PBE gives the (001) surface of HfTiN<sub>2</sub> (hafnium titanium nitride) in Pmmn (film 12.5 angstroms in thickness) a surface energy per unit area of 2.69 J m⁻².
LDA gives Ga<sub>2</sub>NAs(11-20) surface in P3m1 (film 7.1 angstroms in thickness) (remark: doubtful: it includes the strain energy of another functional's geometry) a surface energy per unit area of 0.39 J m⁻².
PBE+D3 predicts that GeSiO<sub>4</sub>(010) surface in Cmmm (film 12.3 angstroms in thickness) (remark: doubtful: it includes the strain energy of another functional's geometry) has a surface energy per unit area of 1.22 J m⁻².
EAM (force field) gives the (001) surface of Al2Cu in P2/m (19.6 Å film) a surface energy per unit area of 1.26 J m⁻².